DFT results

With rev-vdW-DF2, we obtain for Ba₂O in P4/nmm, tetragonal a mass density of 4.02 g cm⁻³, a formation energy with respect to competing phases of 69 meV atom⁻¹ and a DOS at the Fermi level of 0.57 per eV per atom.